When Au2La5O2 (space group Fmmm, no. 69) is calculated with r2SCAN+rVV10, the La 5d orbital occupancy per atom is 2.0, the barycentre of the filled part of the La 5d band referenced to the Fermi energy is -2.22 eV, the La 4f orbital occupancy per atom is 0.2, the barycentre of the filled part of the La 4f band referenced to the Fermi energy is -2.98 eV, the Au 5d orbital occupancy per atom is 9.5 and the barycentre of the filled part of the Au 5d band referenced to the Fermi energy is -4.96 eV.
We ran r²SCAN on Sc2MgPt4In (space group P4/mmm) and found that its Sc 3d orbital occupancy per atom is 1.8, its barycentre of the filled part of the Sc 3d band referenced to the Fermi energy is -3.07 eV, its Pt 5d orbital occupancy per atom is 9.1, its barycentre of the filled part of the Pt 5d band referenced to the Fermi energy is -3.53 eV, its In 5s orbital occupancy per atom is 1.2 and its barycentre of the filled part of the In 5s band referenced to the Fermi energy is -6.70 eV.
When TlCrMoF6 (space group C2/c) is calculated with r2SCAN+U, the Mo 4d orbital occupancy per atom is 3.9, the mean energy of the filled molybdenum 4d states measured from the valence band edge is -4.07 eV, the F 2p orbital occupancy per atom is 5.6 and the mean energy of the filled fluorine 2p states measured from the valence band edge is -6.08 eV.
We ran r2SCAN+U on CrO6Y2Zn (space group P-1, no. 2) and found that its O 2p orbital occupancy per atom is 5.0 and its mean energy of the filled oxygen 2p states measured from the valence band edge is -2.93 eV.
When Ir2MgSi2 (space group P4/nmm, no. 129) is calculated with r²SCAN, the Ir 5d orbital occupancy per atom is 8.2, the barycentre of the filled part of the Ir 5d band referenced to the Fermi energy is -3.78 eV, the Si 3p orbital occupancy per atom is 2.9 and the barycentre of the filled part of the Si 3p band referenced to the Fermi energy is -4.88 eV.
When Rh2SbTi (space group I4/mmm, no. 139) is calculated with r²SCAN, the Rh 4d orbital occupancy per atom is 8.5, the barycentre of the filled part of the Rh 4d band referenced to the Fermi energy is -3.09 eV, the Ti 3d orbital occupancy per atom is 2.9, the barycentre of the filled part of the Ti 3d band referenced to the Fermi energy is -2.60 eV, the Sb 5s orbital occupancy per atom is 1.5 and the barycentre of the filled part of the Sb 5s band referenced to the Fermi energy is -11.25 eV.
When Ba2O6ReTb (space group Fm-3m, no. 225) is calculated with r²SCAN, the O 2p orbital occupancy per atom is 5.0 and the barycentre of the filled part of the O 2p band referenced to the Fermi energy is -4.43 eV.
When CaCu6Pd6 (space group Immm, no. 71) is calculated with r²SCAN, the Pd 4d orbital occupancy per atom is 9.5, the barycentre of the filled part of the Pd 4d band referenced to the Fermi energy is -2.56 eV, the Cu 3d orbital occupancy per atom is 9.8 and the barycentre of the filled part of the Cu 3d band referenced to the Fermi energy is -2.58 eV.
We ran r²SCAN on Ca2P2Zn (space group Cmc21, no. 36) and found that its Zn 3d orbital occupancy per atom is 10, its mean energy of the filled zinc 3d states measured from the valence band edge is -7.08 eV, its P 3p orbital occupancy per atom is 4.9 and its mean energy of the filled phosphorus 3p states measured from the valence band edge is -1.98 eV.
We ran r2SCAN+rVV10 on Tl2BiSbS4 (space group Imma) and found that its Sb 5s orbital occupancy per atom is 1.9, its barycentre of the filled part of the Sb 5s band referenced to the Fermi energy is -8.57 eV, its Sb 5p orbital occupancy per atom is 2.3, its S 3p orbital occupancy per atom is 4.6 and its barycentre of the filled part of the S 3p band referenced to the Fermi energy is -3.23 eV.
We ran r²SCAN on V14CrIr (space group Cmmm) and found that its V 3d orbital occupancy per atom is 4.0, its barycentre of the filled part of the V 3d band referenced to the Fermi energy is -1.43 eV, its Cr 3d orbital occupancy per atom is 5.2, its barycentre of the filled part of the Cr 3d band referenced to the Fermi energy is -1.60 eV, its Ir 5d orbital occupancy per atom is 7.8 and its barycentre of the filled part of the Ir 5d band referenced to the Fermi energy is -4.07 eV.
We ran r²SCAN on BiC2InZr4 (space group P-6m2, no. 187) and found that its C 2p orbital occupancy per atom is 3.3, its barycentre of the filled part of the C 2p band referenced to the Fermi energy is -3.43 eV, its Bi 6s orbital occupancy per atom is 1.7, its barycentre of the filled part of the Bi 6s band referenced to the Fermi energy is -11.75 eV, its Bi 6p orbital occupancy per atom is 3.4 and its barycentre of the filled part of the Bi 6p band referenced to the Fermi energy is -3.64 eV.
We ran r²SCAN on AlB2Mn5Nb2 (space group P4/mbm, no. 127) and found that its B 2p orbital occupancy per atom is 2.7 and its barycentre of the filled part of the B 2p band referenced to the Fermi energy is -4.00 eV.
When Al2MgSc3 (space group P4/mmm, no. 123) is calculated with r²SCAN, the Sc 3d orbital occupancy per atom is 2.0, the barycentre of the filled part of the Sc 3d band referenced to the Fermi energy is -1.48 eV, the Al 3p orbital occupancy per atom is 2.5 and the barycentre of the filled part of the Al 3p band referenced to the Fermi energy is -2.49 eV.
We ran r²SCAN on Ge2LaPaPt2 (space group P-3m1, no. 164) and found that its Ge 4p orbital occupancy per atom is 2.9 and its barycentre of the filled part of the Ge 4p band referenced to the Fermi energy is -2.74 eV.
We ran r²SCAN on B6O12SZn4 (space group I-43m, no. 217) and found that its S 3p orbital occupancy per atom is 5.2 and its mean energy of the filled sulfur 3p states measured from the valence band edge is -1.81 eV.
We ran r²SCAN on Sc6Zn2ON (space group Fm-3m) and found that its N 2p orbital occupancy per atom is 4.2 and its barycentre of the filled part of the N 2p band referenced to the Fermi energy is -4.59 eV.
When C5H8LiNO4 (space group P1, no. 1) is calculated with r2SCAN+rVV10, the H 1s orbital occupancy per atom is 0.6 and the mean energy of the filled hydrogen 1s states measured from the valence band edge is -5.20 eV.
When C18H48Ge4Si (space group R3, no. 146) is calculated with r2SCAN+rVV10, the Ge 4s orbital occupancy per atom is 1.1, the mean energy of the filled germanium 4s states measured from the valence band edge is -7.59 eV, the Ge 4p orbital occupancy per atom is 2.4, the mean energy of the filled germanium 4p states measured from the valence band edge is -2.14 eV, the Si 3p orbital occupancy per atom is 2.1 and the C 2p orbital occupancy per atom is 3.5.
When Ru2SnU2 (space group P4/mbm, no. 127) is calculated with r²SCAN, the U 6d orbital occupancy per atom is 2.8, the barycentre of the filled part of the U 6d band referenced to the Fermi energy is -2.84 eV, the U 5f orbital occupancy per atom is 2.9, the barycentre of the filled part of the U 5f band referenced to the Fermi energy is -0.96 eV, the Ru 4d orbital occupancy per atom is 7.2 and the barycentre of the filled part of the Ru 4d band referenced to the Fermi energy is -2.52 eV.
When Au8Ga2Mn (space group P-1, no. 2) is calculated with r²SCAN, the Ga 4p orbital occupancy per atom is 2.5 and the barycentre of the filled part of the Ga 4p band referenced to the Fermi energy is -4.25 eV.
We ran r2SCAN+rVV10 on C16H15N3O2S (space group P-1) and found that its C 2p orbital occupancy per atom is 2.8, its mean energy of the filled carbon 2p states measured from the valence band edge is -4.95 eV, its H 1s orbital occupancy per atom is 0.7, its mean energy of the filled hydrogen 1s states measured from the valence band edge is -5.71 eV, its O 2p orbital occupancy per atom is 4.8 and its mean energy of the filled oxygen 2p states measured from the valence band edge is -3.76 eV.
We ran r²SCAN on BaGa12Rh6 (space group R-3m, no. 166) and found that its Ba 5p orbital occupancy per atom is 5.9, its barycentre of the filled part of the Ba 5p band referenced to the Fermi energy is -13.79 eV, its Rh 4d orbital occupancy per atom is 8.4, its barycentre of the filled part of the Rh 4d band referenced to the Fermi energy is -2.59 eV, its Ga 4s orbital occupancy per atom is 1.1 and its barycentre of the filled part of the Ga 4s band referenced to the Fermi energy is -6.55 eV.
We ran r2SCAN+U on Mn2O24P6SbV3 (space group P1, no. 1) and found that its Sb 5p orbital occupancy per atom is 1.1, its mean energy of the filled antimony 5p states measured from the valence band edge is -8.89 eV, its P 3p orbital occupancy per atom is 1.0, its mean energy of the filled phosphorus 3p states measured from the valence band edge is -6.87 eV, its O 2p orbital occupancy per atom is 5.0 and its mean energy of the filled oxygen 2p states measured from the valence band edge is -4.72 eV.
When CsMo2Na3O20U4 (space group P-1, no. 2) is calculated with r²SCAN, the Mo 4d orbital occupancy per atom is 3.4, the mean energy of the filled molybdenum 4d states measured from the valence band edge is -4.65 eV, the O 2p orbital occupancy per atom is 4.6 and the mean energy of the filled oxygen 2p states measured from the valence band edge is -2.60 eV.
When La2Mg4IrCu (space group Amm2) is calculated with r²SCAN, the Cu 3d orbital occupancy per atom is 9.8 and the barycentre of the filled part of the Cu 3d band referenced to the Fermi energy is -3.27 eV.
We ran r²SCAN on LiFe6Ge4 (space group R-3m) and found that its Fe 3d orbital occupancy per atom is 6.8, its barycentre of the filled part of the Fe 3d band referenced to the Fermi energy is -2.84 eV, its Ge 4s orbital occupancy per atom is 1.5, its barycentre of the filled part of the Ge 4s band referenced to the Fermi energy is -9.52 eV, its Ge 4p orbital occupancy per atom is 3.2 and its barycentre of the filled part of the Ge 4p band referenced to the Fermi energy is -4.02 eV.
We ran r2SCAN+U on Cr2La2O9RaTi (space group Cmmm, no. 65) and found that its La 5d orbital occupancy per atom is 1.1, its mean energy of the filled lanthanum 5d states measured from the valence band edge is -3.47 eV, its La 4f orbital occupancy per atom is 0.2, its mean energy of the filled lanthanum 4f states measured from the valence band edge is -2.44 eV, its Cr 3d orbital occupancy per atom is 4.1 and its mean energy of the filled chromium 3d states measured from the valence band edge is -2.34 eV.
We ran r2SCAN+rVV10 on C15H11ClO4 (space group P21) and found that its Cl 3p orbital occupancy per atom is 5.1 and its mean energy of the filled chlorine 3p states measured from the valence band edge is -3.12 eV.
When Ca2AcUO6 (space group R3) is calculated with r2SCAN+U, the U 5f orbital occupancy per atom is 2.5, the mean energy of the filled uranium 5f states measured from the valence band edge is -1.50 eV, the O 2p orbital occupancy per atom is 4.9 and the mean energy of the filled oxygen 2p states measured from the valence band edge is -2.69 eV.
When Cu4Ge4Sc2Zr (space group Immm, no. 71) is calculated with r²SCAN, the Ge 4s orbital occupancy per atom is 1.4, the barycentre of the filled part of the Ge 4s band referenced to the Fermi energy is -9.61 eV, the Ge 4p orbital occupancy per atom is 3.4 and the barycentre of the filled part of the Ge 4p band referenced to the Fermi energy is -3.65 eV.
We ran r²SCAN on SmCoGa4 (space group Cmcm) and found that its Ga 4p orbital occupancy per atom is 2.0 and its barycentre of the filled part of the Ga 4p band referenced to the Fermi energy is -3.45 eV.